Calculated properties

PW6B95-D3(BJ)//ωB97X-D3(BJ) gives the metathesis reaction Pt(CH2CHCH2)2 + AlCl3 → Pt(CH2CHCH2)Cl + Al(CH2CHCH2)Cl2 in the gas phase (remark: not checked against measurements) a 298 K reaction enthalpy of 109.1 kJ mol⁻¹.

r²SCAN predicts that an O atom (bonded to 4 Zn at 1.98 to 2.14 Å) in amorphous In-Ga-Zn oxide (In:Ga:Zn = 1:1:4) (defect-free, quenched sample 3) (remark: such values missed their lab check; a learned potential made the glass) has a ¹⁷O NMR quadrupolar coupling parameter C_Q of -3.50 MHz and an electric field gradient asymmetry parameter of 0.52.

HSE06 gives a vacancy of Sn in rutile SnO2 (space group P42/mnm) (charge -1, spin 1/2, about C1 symmetry, nucleus: Sn with 6 O at 1.92 to 2.25 Å, 3.0 Å from the atom with the most spin) (remark: the state is in doubt; the isotropic part lacks core polarization) an isotropic ¹¹⁹Sn hyperfine coupling constant A_iso of 58.4 MHz and an anisotropic ¹¹⁹Sn hyperfine coupling constant b (A∥ = a + 2b) of 2.18 MHz.

HSE06//r2SCAN+rVV10 predicts that a GaN(10-10) slab with 1.0 HCl per nm² adsorbed on its originally bare surface (surface unit cell of 0.99 nm²) has an energy of the highest occupied electronic state in the slab's upper half, with the vacuum level at zero of -6.79 eV and an E_CBM − E_vac for the slab's top half of -3.90 eV.